DFT results

compound  symmetry  theory  result
Sr2Mo2O5N  Pmmm  r2SCAN+U  net magnetic moment μ 0.00 μ_B/atom
NiAu2Sn2  I41/amd  r²SCAN  electronic density of states at the Fermi level N(E_F) 0.42 per eV per atom
Cs2CeAu2Se4  C2/m  r2SCAN+rVV10  gold 5d band centre (filled states only, valence band top at zero) -3.75 eV; n(Se 4p) per atom summed over filled states 4.7; selenium 4p band centre (filled states only, valence band top at zero) -2.63 eV
Ti2WPd  P4/mmm, no. 123  r²SCAN  volume-normalised absorption cross-section of a small spherical particle in water over 400–700 nm 12 μm²/μm³; volume-normalised absorption cross-section of a small spherical particle in water over 700–1350 nm 3.7 μm²/μm³